ordered Ba$_{0.5}$Sr$_{0.25}$Ca$_{0.25}$S (P2/m) by r2SCAN+rVV10 shifted to the HSE06 gap => long-wavelength refractive index 2.12, ε$_{∞}$ 4.49, index of refraction n for 589 nm light 2.21, long-wavelength birefringence 0.008, birefringence at 589 nm 0.012, ν$_{d}$ 16
Ra$_{2}$LuAmO$_{6}$ (Fm$\bar{3}$m) by r2SCAN shifted to the HSE06 gap => long-wavelength refractive index 2.14, ε$_{∞}$ 4.58, index of refraction n for 589 nm light 2.22, ν$_{d}$ 17, energy at which direct absorption first reaches 1 per micrometre 3.20 eV, calculated energy difference ΔE (absorption onset minus band gap) 0.14 eV
Na2InAcF8 (P2/m) by r2SCAN shifted to the HSE06 gap => long-wavelength refractive index 1.48, ε$_{∞}$ 2.18, index of refraction n for 589 nm light 1.48, long-wavelength birefringence 0.019, birefringence at 589 nm 0.020, ν$_{d}$ 85
wurtzite BP by r2SCAN shifted to the HSE06 gap => long-wavelength refractive index 2.83, ε$_{∞}$ 8.01, index of refraction n for 589 nm light 2.95, long-wavelength birefringence 0.066, birefringence at 589 nm 0.083, energy at which direct absorption first reaches 1 per micrometre 3.84 eV [expt.: BP (F-43m): refractive index 3.26 (at 514.5 nm, 298 K, Brewster angle); BP (zincblende, F-43m): electronic permittivity 8.6]
Ba$_{3}$Gd$_{2}$O$_{5}$Br$_{2}$ (I4/mmm) by r2SCAN shifted to the HSE06 gap => long-wavelength refractive index 1.92, ε$_{∞}$ 3.67, index of refraction n for 589 nm light 1.95, long-wavelength birefringence 0.006, birefringence at 589 nm 0.007, ν$_{d}$ 38
MgHg3Te4 (P-43m) by r2SCAN shifted to the HSE06 gap with spin–orbit coupling => long-wavelength refractive index 3.38, ε$_{∞}$ 11.4, index of refraction n for 589 nm light 3.74, energy at which direct absorption first reaches 1 per micrometre 0.52 eV, calculated energy difference ΔE (absorption onset minus band gap) 0.00 eV, energy at which direct absorption first reaches 10 per micrometre 1.92 eV
SrCuInTe$_{3}$ (P2$_{1}$/m) by r2SCAN+rVV10 shifted to the HSE06 gap => long-wavelength refractive index 3.21, ε$_{∞}$ 10.3, index of refraction n for 589 nm light 3.79, long-wavelength birefringence 0.333, birefringence at 589 nm 1.075, energy at which direct absorption first reaches 1 per micrometre 0.70 eV
SiTe (C2) by r2SCAN+rVV10 shifted to the HSE06 gap => long-wavelength refractive index 3.24, ε$_{∞}$ 10.5, index of refraction n for 589 nm light 2.81, long-wavelength birefringence 0.269, birefringence at 589 nm 1.808, energy at which direct absorption first reaches 1 per micrometre 1.21 eV